Calculated properties

According to optB88-vdW//rev-vdW-DF2, the conversion of adsorbed N<sub>2</sub>H<sub>4</sub> and adsorbed oxygen into adsorbed NH<sub>2</sub>NH and adsorbed OH on Ru(10-15) (remark: the same calculation in rev-vdW-DF2 missed its lab check; the barrier may be too low, as DFT didn't follow the whole path) has a reaction barrier referenced to the separately adsorbed reactants of 0.67 eV.